Calculated properties

Formula  Symmetry  Case  Method  Strain energy per atom [meV/atom]  Shearing stress (τ) [GPa]
PtPd2Ni3Si3  Amm2  +2.25% shear strain between [010] and [001]  MACE-MPA-0 (machine-learned potential)  1.263  1.408